DFT results

Compound; Space group; Functional; Result
hexagonal GaN2SnV4; No. 187; r²SCAN; E_f -0.76 eV atom⁻¹
hexagonal CuNd3S7Sn; No. 173; r²SCAN; conduction-band effective mass 1.10 m0